With PBEsol+SOC, we obtain for rock-salt SrTe (space group Fm-3m, No. 225) a hole mass (harmonic mean over directions) of 0.291 m_e.
Calculations on InSc2BN4 (space group Cm, No. 8) (+1.5% equibiaxial strain in (010), other strain components zero) with RPBE (remark: doubtful: this method may have relaxed the cell to another structure than the given one) yield a hole mass (harmonic mean over directions) of 1.321 m_e, an energy relative to the unstrained cell of 1.835 meV/atom and a mean in-plane stress, positive in tension of 1.490 GPa.